Simulation summary

compound	symmetry	case	expt.	functional	result
Nb4CoSi	P4/mcc	-	-	GGA-PBE	density 7.919 g/cm³; mean distance to the nearest neighbour 2.565 Å; lattice constant a 6.193 Å; lattice constant c 5.015 Å; mean distance from Co to its 10 nearest neighbours 2.577 Å
Ga3AlSb4	P3m1	(11-20) surface, 6.5 Å film	-	GGA-PBEsol	surface energy 0.5 J/m²
zincblende SnGe	-	-	-	GFN1-xTB (tight binding)	volume 28 Å³ per atom
TlAlPAs	Pm	(010) face, 10.4 Å slab	-	GGA-PBE	mean distance to the nearest neighbour 2.460 Å; distance between the film's outermost nuclei 8.857 Å; shortest distance between two atoms 2.334 Å
SnSe2 (tin diselenide)	Fd-3m	(001) face, 5.5 Å slab	bulk SnSe2 (CdI2 type, P-3m1): smallest direct gap = 1.62 eV (single crystal, 300 K, forbidden direct transitions, optical absorption edge)	HSE06@PBE	calculated smallest direct gap 1.441 eV
TeO2	P43212	-	formation enthalpy = -77.1 kcal/mol (298 K)	GGA-PBEsol	formation energy -1.1 eV per atom
L11 PtAg	R-3m	Li-for-Ag substitution (Li_Ag), 25% Li substitution	-	r2SCAN meta-GGA	density of states within about 0.4 eV of the Fermi level 0.385 states/eV per atom
Hf2SiGeO8	P-1	-	-	SevenNet-0 (machine-learned potential)	formation energy -2.8 eV per atom